DFT results

[optPBE-vdW] cubic ZnCoRhTa [F4̄3m, #216], (110) facet, 6.4 Å thick layer: work function φ = 4.78 eV
[PBEsol] orthorhombic Sn₂Pb₂Se₃Te [Pmmm, #47], Bi on the Sn site, 1/8 substitution: calculated gap between the highest occupied and lowest unoccupied levels = 0.000 eV
[vdW-DF3-opt2] monoclinic Zn₂Cu₄Y₃ [C2/m, #12], (010) facet, 6.4 Å thick layer (remark: doubtful: it includes the strain energy of another functional's geometry): surface energy = 1.46 J/m²
[SevenNet-0 (machine-learned potential)] LiCuZnHfS4 [P222]: polycrystalline transverse sound velocity = 1.961 km s⁻¹, Debye temperature (elastic) = 238.5 K
[PBEsol] trigonal V₂BaF₆ [P3̄1m, #162], (112̄0) facet, 11.0 Å thick layer (remark: not the ground state): ionization potential (IP) = 2.85 eV
[PBEsol] orthorhombic Zn₃Zr₂ [Fdd2, #43]: D(E) averaged from about 0.2 eV below to about 0.2 eV above EF = 0.956 states/eV per atom, arithmetic mean of the Voigt and Reuss shear moduli = 55.33 GPa, E_Hill = 143.2 GPa, Poisson's ratio (Voigt–Reuss–Hill average) = 0.294, speed of sound (longitudinal, polycrystalline) = 5.094 km s⁻¹, polycrystalline transverse sound velocity = 2.752 km s⁻¹
[SCAN+rVV10] monoclinic ZnCd₂MgTeS₃ [Cm, #8]: E_form = -0.89 eV atom⁻¹
[HSE06] tetragonal PtW₄Ta₅ [P4/mmm, #123], (110) facet, 4.6 Å thick layer: D(E) averaged from about 0.2 eV below to about 0.2 eV above EF = 0.863 states/eV per atom
[HISS] orthorhombic Sn₃Ca₅H [Fmmm, #69], neutral Ca monovacancy (4-fold site), 36-atom supercell: D(E) averaged from about 0.4 eV below to about 0.4 eV above EF = 0.394 states/eV per atom
[HSE06] tetragonal IrCs₂FCl₅ [I4mm, #107], (100) facet, 14.2 Å thick layer: calculated energy band gap = 1.19 eV
[r²SCAN+rVV10] tetragonal Ni₂PtFe [I4̄m2, #119], (100) facet, 3.6 Å thick layer: magnetic moment per atom = 1.33 μB/atom
[LDA] monoclinic SnSi₂ [P2/m, #10], neutral Si monovacancy (site 1 of 4), Sn-rich environment, 24 atoms per supercell (remark: doubtful: it includes the strain energy of another functional's geometry): ΔEf = 1.79 eV
[PBEsol] tetragonal zircon VBiO₄ [I4₁/amd, #141], P on the Bi site, 1/6 substitution: substitutional energy = 0.82 eV
[HSE06] orthorhombic Cu₃VO₆ [Cmc2₁, #36], (100) facet, 7.9 Å thick layer: calculated energy band gap = 2.17 eV
[HSE12s] tetragonal AlFeSr₂O₆ [P4/mmm, #123], Zn on the Al site, 1/4 substitution (remark: doubtful): total magnetic moment per cell = 15.78 μ_B
[r2SCAN] orthorhombic Zn₃IrHf₄ [Pmmm, #47], neutral Zn-on-Hf antisite (next to 8 Zn), 32-atom cell, chemical potentials of the pure elements: ΔEf = 0.55 eV
[r2SCAN] cubic HoB₁₂ [Fm3̄m, #225], (001) facet, 3.7 Å thick layer (remark: doubtful): D(E) averaged from about 0.2 eV below to about 0.2 eV above EF = 0.618 states/eV per atom, spin polarization near the Fermi level = -50.08 %
[rSCAN] tetragonal PdSi₃P₄ [I4̄2m, #121], neutral P monovacancy, 32-atom supercell: calculated gap between the highest occupied and lowest unoccupied levels = 0.000 eV
[vdW-DF3-opt2] hexagonal Ru₁₂Zr₂Si₇ [P6̄, #174], Hf on the Zr site (18-fold site), 1/4 substitution: D(E) averaged from about 0.4 eV below to about 0.4 eV above EF = 0.804 states/eV per atom
[r2SCAN] hexagonal AlYMg [P6₃/mmc, #194], (101̄0) facet, 13.1 Å thick layer: surface energy = 1.49 J/m²
[HSE06] monoclinic VTaHfSi₆ [P2, #3], Nb on the Ta site, 1/4 substitution: substitutional energy = -0.23 eV
[PBEsol] cubic SnFeNb₆ [Pm3̄, #200]: D(E) averaged from about 0.4 eV below to about 0.4 eV above EF = 1.046 states/eV per atom
[HSE06] D022 Pd₃Ta, Ti on the Pd site (site 1 of 2), 1/27 substitution: D(E) averaged from about 0.4 eV below to about 0.4 eV above EF = 0.304 states/eV per atom
[PBEsol+U] orthorhombic CuNaF₃ [Pnma, #62], (001) facet, 10.7 Å thick layer (remark: doubtful: the run may have ended in a false, metastable or unconverged electronic or spin state): work function φ = 5.96 eV
[r2SCAN] TaVC₂, (100)-oriented slab, thickness ~13 Å, Cr replacing the outermost V atoms (remark: doubtful): work function φ = 4.12 eV
[PET-OMat-S (machine-learned potential)] monoclinic Sn₃Pb₄S₅Se₂ [Cm, #8], Sb on the Sn site (site 1 of 3), 1/9 substitution: substitutional energy = 0.76 eV
[BEEF-vdW] hexagonal Zn₂Rh₃Sr [P6/mmm, #191]: cell volume per atom = 18.3 A^3/atom
[HSE06] trigonal AlGa₇N₆P₂ [P3m1, #156], S on the P site (next to 1 Al and 3 Ga), 1/8 substitution: D(E) averaged from about 0.4 eV below to about 0.4 eV above EF = 0.051 states/eV per atom
[HSE06] orthorhombic MoReV₂S₈ [Pmm2, #25], neutral Mo-on-vanadium antisite (site 1 of 2), 24-atom cell, chemical potentials of the pure elements (remark: doubtful: it includes the strain energy of another functional's geometry): ΔEf = -0.06 eV
[LDA] tetragonal PdFeYSi₂ [I4̄m2, #119] (remark: doubtful: it includes the strain energy of another functional's geometry): E_form = -0.86 eV atom⁻¹
[HSEsol] tetragonal Al₂TeS [P4/mmm, #123]: D(E) averaged from about 0.4 eV below to about 0.4 eV above EF = 0.282 states/eV per atom
[PBEsol] monoclinic Cr₈C₅P₃ [C2, #5] (remark: doubtful: the cell and its end members may not have kept one structure): ΔH_mix relative to CrP (Cmcm) and CrC (Cmcm) = 144.1 meV per atom